Zr5Mn4Pd in P4/mmm, no. 123 by r2SCAN meta-GGA -> resistivity × MFP, worst axis 62.9 ×10⁻¹⁶ Ω m²
Ti4VS8 in R-3m, no. 166 by r2SCAN meta-GGA -> resistivity × MFP, worst axis 146 ×10⁻¹⁶ Ω m², current spin polarisation P -99 %